Simulation summary

Formula & System & Functional & Remark & Thermochemical threshold energy at 0 K [eV] \\
\hline
gas-phase electron-impact dissociative ionization C$_2$H$_3$Cl + e⁻ → Cl⁺ + C$_2$H$_3$ + 2e⁻ & parent molecule: chloroethylene & B2GP-PLYP-D3(BJ)//ωB97X-D3(BJ) & this method's mean absolute error is over its lab check's limit & 16.85 \\
reaction GeH(NH$_2$)$_2$(g) + e⁻ → Ge(NH$_2$)$_2$⁺(g) + H(g) + 2e⁻ & - & ωB97M-V//ωB97X-D3(BJ) & not checked against measurements & 9.80 \\
gas-phase dissociative ionization e⁻ + Ti(OEt)4 → Ti(OEt)3 + OEt⁺ (rearranged) + 2 e⁻ & - & PBE0-D3(BJ)//ωB97X-D3(BJ) & not checked against measurements & 10.24 \\
the gas-phase dissociative electron attachment e⁻ + Rh(C5Me5)(C2H4) → Rh(C5Me5)⁻ + C2H4 & - & B2GP-PLYP-D3(BJ)//ωB97X-D3(BJ) & not checked against measurements & 1.85 \\
gas-phase dissociative electron attachment e⁻ + Si(iPr)F2 → SiF2⁻ + iPr & - & ωB97M-V//ωB97X-D3(BJ) & not checked against measurements & 1.10 \\
gas-phase dissociative ionization e⁻ + GeCl3(NEt2) → GeCl3⁺ + NEt2 + 2 e⁻ & - & B2GP-PLYP-D3(BJ)//ωB97X-D3(BJ) & not checked against measurements & 11.61 \\
dissociative electron attachment to gas-phase CHI yielding CI⁻ + H & - & PBE0-D3(BJ)//ωB97X-D3(BJ) & not checked against measurements; a ground state's spin is unsure & 1.54 \\
gas-phase dissociative electron attachment e⁻ + Se(vinyl)Cl → Se(vinyl)⁻ + Cl & - & CCSD(T)//ωB97X-D3(BJ) & not checked against measurements & 0.43 \\
MoCl$_5$⁻ formation from gaseous Mo(CF$_3$)Cl$_5$ by electron-induced dipolar dissociation with loss of CF$_3$⁺ & - & ωB97M-V//ωB97X-D3(BJ) & not checked against measurements; far from the other functionals & 4.80 \\
gas-phase dissociative electron attachment e⁻ + Hf(EtCp)(NMe2)2 → Hf(EtCp)(NMe2)⁻ + NMe2 & - & ωB97M-V//ωB97X-D3(BJ) & not checked against measurements & 3.67 \\
gas-phase dissociative ionization e⁻ + SnMe3Br → SnMe3 + Br⁺ + 2 e⁻ & - & PBE0-D3(BJ)//ωB97X-D3(BJ) & not checked against measurements & 15.45 \\
gas-phase dissociative ionization e⁻ + InMe(OiPr) → InMe⁺ + OiPr + 2 e⁻ & - & ωB97M-V//ωB97X-D3(BJ) & not checked against measurements & 9.30 \\